We ran rev-vdW-DF2//r2SCAN+rVV10 on the reaction [C4H11O2Si]* + Mo(CO)6 → [C4H11O2Si]Mo(CO)5* + CO at a full inhibitor layer of butyltrihydroxysilane (bound by Si(nBu)(OH)3 + H* → SiC4H11O2* + H2O; 2.8 per nm²) on amorphous SiO2 with 4.1 OH per nm² (1.45 nm² cell) (remark: not checked against measurements; an unconfirmed saddle; one patch of a glass that a learned potential made; the slab has a lower form) and found that its transition-state energy relative to the separated reactants is 0.83 eV and its activation energy from the adsorbed state is 1.41 eV.